Simulation summary

Task: estimate the HSE06@PBE result for the (0001) surface of β-Ge3N4 (P63/m) (7.7 Å thin film).
Answer: calculated Eg^dir 1.951 eV

Task: estimate the rev-vdW-DF2 result for a sheet of MoSSe (Cm) (3 layers).
Answer: calculated Eg^dir 1.348 eV

Q: What does HSE06 give for a two-dimensional structure of Bi2ScSbSe2Te4 (Pm) (number of layers: 2)?
A: The calculated Eg^dir is 1.432 eV.

Q: What does HSE06 give for TiSnO4 (Cmmm)?
A: The calculated Eg^dir is 3.327 eV.

Q: What does PBE+D3(BJ) give for GaP?
A: The calculated Eg^dir is 1.723 eV.
Experiment gives it a smallest direct gap of 2.89 eV.

Q: What does HSE06@PBE give for a sheet of Ga2SeS (P3m1) (2 layers)?
A: The calculated Eg^dir is 2.640 eV.

Task: estimate the HSE06 result for the (100) surface of In2NAs (Pmn21) (7.8 Å thin film).
Answer: calculated Eg^dir 1.480 eV

Task: estimate the LDA result for the (0001) surface of A-type La2O3 (12.1 Å thin film).
Answer: calculated Eg^dir 3.977 eV
Experiment gives La2O3 (C-form, Ia-3) an optical gap of 5.6 eV (film, onset of strong absorption, UV absorption edge).

Q: What does AM05 give for the (11-20) surface of ordered Cd0.5Hg0.5Te (P3m1) (9.2 Å thin film)?
A: The calculated Eg^dir is 1.465 eV.

Task: estimate the PBE+D3 result for the (110) surface of CsSrCl3 (Cmcm) (8.3 Å thin film).
Answer: calculated Eg^dir 5.100 eV

Q: What does PBE give for the (010) surface of ordered Ba0.5Sr0.5ZnOS (Amm2) (9.6 Å thin film)?
A: The calculated Eg^dir is 2.273 eV.

Task: estimate the PBE0@PBE result for a thin film exposing the (100) face of YPO4 (roughly 10 Å in thickness, outermost O sites occupied by Se).
Answer: calculated Eg^dir 3.726 eV

Q: What does HSE06@PBE give for the (10-10) surface of MgS (P63mc) (3.4 Å thin film)?
A: The calculated Eg^dir is 4.689 eV.

Task: estimate the HSE06 result for the (110) surface of Li2VO2F (C2/m) (7.9 Å thin film).
Answer: calculated Eg^dir 1.845 eV

Task: estimate the rVV10 result for a two-dimensional structure of TiSn2S4Se2 (Cm) (1 monolayer).
Answer: calculated Eg^dir 0.585 eV

Q: What does PBEsol give for the (100) surface of NaHS (P21/m) (11.3 Å film)?
A: The calculated Eg^dir is 2.985 eV.